Computed values

F at an interstitial site in low-density amorphous InGaZnO4, ρ = 4.75 g cm⁻³, fluoride-type F with two Zn nearest neighbors (1.94, 2.05 Å), defect in the -1 state | r2SCAN meta-GGA (remark: a learned potential made the glass) | highest harmonic vibrational frequency of the defect atoms (host fixed): 374 1/cm | Bader charge on that F atom: -0.78 e